Simulation summary

DD-PBE0 on HSE06 geometries gives a nearest-neighbor Nᵢ–Sc_Ga pair in gallium(III) nitride (GaN) (charge 0, spin 1/2, about C1 symmetry, nucleus: Ga with 4 N at 1.92 to 1.94 Å, 2.75 Å from the atom with the most spin) (remark: the isotropic part lacks core polarization) a gallium-69 contact hyperfine constant of 165 MHz and a dipolar hyperfine coupling T(⁶⁹Ga) (A∥ = A_iso + 2T) of 18.4 MHz.
DD-PBE0 on HSE06 geometries predicts that a nearest-neighbor S_O–C_O pair in beta-gallium(III) oxide [C2/m] (charge +1, spin 1/2, on the O site with 3 Ga at a mean 1.91 Å and the O site with 3 Ga at a mean 1.91 Å, about C1 symmetry, nucleus: Ga with 5 O at 1.92 to 2.03 Å, 4.29 Å from the atom with the most spin) (remark: this charge is never the stable one; the isotropic part lacks core polarization) has a gallium-69 contact hyperfine constant of 21.1 MHz and a dipolar hyperfine coupling T(⁶⁹Ga) (A∥ = A_iso + 2T) of 3.28 MHz.